## Ag$_{6}$Zn$_{7}$ (R-3m, no. 166), (10-17) slab
r2SCAN results
vacuum work function: 4.30 eV

## YNi3Si2 (Imma), (101) surface, no spin
r2SCAN results
surface energy γ: 1.62 J m-2

## ZrRhGa (P-62m)
r2SCAN results
mean atomic volume: 16.9 Å^3/atom

## ZrB (R-3m)
PBEsol results
lowest principal resistivity ρ$_{min}$ at 300 K (phonon scattering only): 11.88 μΩ-cm
resistivity anisotropy ρ$_{max}$/ρ$_{min}$: 4.33
phonon-limited electrical resistivity at 77 K from the Ziman formula: 1.63 μΩ-cm
phonon-limited TCR at 300 K: 0.408 % per K
Drude scattering time τ at 300 K: 22.0 fs
unscreened plasma energy ħω_p calculated with the PBEsol functional: 3.73 eV

## mullite-type Bi$_{2}$Ga$_{4}$O$_{9}$, (001) slab
r2SCAN results
surface energy γ: 0.80 J m-2

## Ir$_{3}$Ni (I4/mmm, no. 139), (110) slab
r2SCAN+rVV10 results
vacuum work function: 5.02 eV

## Al$_{2}$InN$_{3}$ (Cmc2$_{1}$, no. 36)
HSE06+D3 results
total magnetic moment per atom: 0.00 Bohr magnetons per atom

## Cu$_{4}$Te$_{4}$Ti (I-42m, no. 121)
r2SCAN results
calculated direct gap E$_{g}$^dir: 1.32 eV

## RbSb$_{2}$Se$_{4}$ (P-1, no. 2)
r2SCAN+rVV10 results
shear modulus of elasticity: 12 GPa
Young modulus: 30 GPa

## N$_{3}$PSi (P2$_{1}$, no. 4)
G0W0 with the Bethe-Salpeter equation (from r2SCAN) results
energy of the lowest-lying direct excitonic state at the G₀W₀+BSE level: 6.16 eV
calculated exciton binding energy included in the optical gap: 0.67 eV

## La$_{2}$NiSi (Amm2, no. 38)
r2SCAN results
logarithmic moment ω$_{log}$ of the Eliashberg spectral function at the r2SCAN level: 5.9 meV
clean-limit London penetration depth (r2SCAN): 154 nm
clean-limit coherence length (r2SCAN): 9 nm
relative spread of the superconducting gap Δ$_{k}$ across the Fermi surface in r2SCAN: 33 %
r2SCAN-calculated λ × mean-squared phonon energy: 172 meV²

## ScHf5N5 (C2/m), (201) surface
r2SCAN results
surface energy γ: 2.11 J m-2